Computed values

Calculations on a 2D sheet of ordered Hf0.6Zr0.4SSe (Cm) (1L) with TASK yield an electron affinity of 4.8 eV.